{"formula": "Cu6NiCo", "sg": "P3m1, #156", "case": "(11-20) facet, slab thickness = 6.2 Å", "xc": "DFT-PBEsol", "net spin moment [μB per atom]": 0.26}
{"formula": "AgPd6Fe2", "sg": "C2/m, #12", "xc": "DFT-HSE06", "net spin moment [μB per atom]": 0.93}
{"formula": "Ni4Pt4CoFe", "sg": "P4mm, #99", "case": "(1 1 0) facet, slab thickness = 7.5 Å", "xc": "HISS", "remark": "doubtful: the cells may be in different spin or electronic states, so their differences needn't come from the stated change", "net spin moment [μB per atom]": 1.13}
{"formula": "KCrS2", "sg": "P-3m1", "xc": "HSE12", "net spin moment [μB per atom]": 0.75}